DFT results

## amorphous In-Ga oxide (In:Ga = 1:1), O atom (bonded to 1 In and 2 Ga; 2.90 Å from the defect) at an O vacancy (charge 0; the missing O was bonded to 2 In and 1 Ga; nearest metals Ga at 1.7 Å, In at 1.9 Å, In at 2.0 Å, Ga at 3.7 Å and In at 3.7 Å)
DFT-r2SCAN results
remark: not checked against measurements; a learned potential made the glass; the structure isn't a minimum in HSE06; with the core hole its sign may differ
initial-state O 1s core-level shift (CLS) from the mean O binding energy in the defect-free film: 0.27 eV
O 1s binding energy shift in the initial-state approximation, relative to the same atom without the defect: 0.03 eV

## WCl6 adsorbed on bare Si(100), with buckled dimers (p(2×2)), coverage 0.85 per nm², intact
HSE06-D3//r2SCAN+rVV10 results
remark: the same calculation in r2SCAN+rVV10 missed its lab check; partly dissociated, with a bond stretched by over 18%; at best metastable, as a reacted form is lower in r2SCAN+rVV10
E<sub>slab</sub>+ads − E<sub>slab</sub> − E<sub>ads</sub>,free: -4.04 eV

## a-InGaZnO<sub>4</sub> model prepared by cooling at 270 K/ps, Zn atom (neighbours O at 1.92, 1.96, 2.00 and 2.33 Å; nearest metal Zn at 2.93 Å; 1.73 Å from the defect) at an O vacancy (charge +1; the missing O was bonded to 1 In and 2 Zn; nearest metals Zn at 1.7 Å, In at 1.9 Å, Zn at 2.3 Å, In at 3.3 Å and Zn at 3.3 Å)
DFT-r2SCAN results
remark: a learned potential made the glass; it may ionize in a larger cell; this form is never the stable one in HSE06
N<sub>s</sub>↑ − N<sub>s</sub>↓ in the atom's PAW sphere: 0.012 electrons
p spin population ρ<sub>p</sub> inside the atom's PAW sphere: 0.014 electrons
spin-up minus spin-down d occupation in the atom's PAW sphere: 0.012 electrons

## isolated Mo adatom at the A-type step (square microfacet) of Rh(111)
DFT-PBEsol results
remark: the adatom is metastable, as it's lower once it enters or rearranges the surface
nearest-neighbor Rh distance at the step foot: 2.39 angstrom
Bader charge at the foot of the step: 0.79 e
absolute Hirshfeld spin magnetic moment at the base of the step: 0.00 Bohr magnetons

## wurtzite GaN co-doped with Mg (25% of cation sites) and Ta (12.5% of cation sites), stress-free, Ga<sub>30</sub>Mg<sub>12</sub>Ta<sub>6</sub>N<sub>48</sub> SQS supercell, one configuration
r2SCAN+rVV10 results
theoretical density: 5.969 g/cc
effective polar phonon frequency normal to the c axis: 527 cm-1
effective frequency of polar phonons polarized along c: 487 cm-1

## HCl adspecies on the Si termination of NbSi<sub>2</sub>(10-12)
optB88-vdW//rev-vdW-DF2 results
remark: the same calculation in rev-vdW-DF2 missed its lab check
chemisorption or physisorption energy (negative if bound): -0.27 eV

## organosilicate glass (SiCOH) with CH3/Si = 2/3 (Si<sub>27</sub>C<sub>18</sub>O<sub>45</sub>H<sub>54</sub> model), reaction Si-CH3 + H2 → Si-H + CH4 of one molecule with one Si-CH3 bond, product geometry after breaking one typical 1.84 Å bond that joined the target Si (neighbors: 3 O, 1 C) to the leaving C (neighbors: 3 H, 1 Si, angles to this bond 110°, 110° and 111°)
r2SCAN+rVV10 results
remark: the glass is a bond-switching model
separation between the Si under attack and the incoming molecule's attacking H: 1.47 angstrom

## (-111) facet of monoclinic HfO<sub>2</sub> hydroxylated to 2.3 terminal and 2.3 bridging OH sites per nm², band of the Hf-O stretch of OH bonded to two Hf (mixed with the skeletal bend at Hf bonded to three Cl and three O; one mode per cell) at the reacting site before the step O-H* + O-HfCl3* → (O)2HfCl2* + HCl (earlier: HfCl4 binds at O-H and loses Cl as HCl), supercell cross-section 1.3 nm²
rev-vdW-DF2 results
remark: not checked against measurements; less sure, as it couples to atoms that were held
surface-normal component of the infrared intensity per cell: 6.0 km/mol